DFT results

We ran DFT (r2SCAN) on NiAl in Pm-3m (under a constant hydrostatic tension of 2 GPa, in shear on (110) along [001], other stresses relaxed, stress and strain counted from the hydrostatic state) and found that its Ni-Al bond length (most elongated bond of this type) under a shear strain of 0% is 2.487 Å, its Ni-Al bond length (most elongated bond of this type) under a shear strain of 1.4% is 2.504 Å, its Ni-Al bond length (most elongated bond of this type) under a shear strain of 3.5% is 2.531 Å, its Ni-Al bond length (most elongated bond of this type) under a shear strain of 7% is 2.581 Å, its Ni-Al bond length (most elongated bond of this type) under a shear strain of 10.5% is 2.635 Å and its Ni-Al bond length (most elongated bond of this type) under a shear strain of 14% is 2.693 Å.